Simulation summary

When Fr2MnBr5 [I4mm] is calculated with r2SCAN+U+rVV10, the electron effective mass is 3.00 m₀.
We ran r2SCAN+rVV10 on orthorhombic Cs2BeHfS4 [Fddd, no. 70] and found that its electron density-of-states effective mass is 1.4 m₀, its effective density of states in the conduction band at 300 K is 4.3e+19 per cm³, its energy difference between the first and second conduction bands is 0.00 eV, its hole effective mass is 1.5 m₀, its mdh* is 2.4 m₀ and its Nv at 300 K is 9.1e+19 per cm³.
When trigonal Cs3Ag2CaBr9 [P-3m1, no. 164] is calculated with r2SCAN+rVV10, the average QTAIM atomic volume of Cs is 38.5 Å3, the average QTAIM atomic volume of Ag is 17.0 Å3, the average QTAIM atomic volume of Ca is 13.1 Å3 and the average QTAIM atomic volume of Br is 36.5 Å3.
When orthorhombic La3Ti2TaO11 [Pmc2_1, no. 26] is calculated with r2SCAN with spin–orbit coupling, the r2SCAN band gap with spin-orbit coupling is 3.29 eV.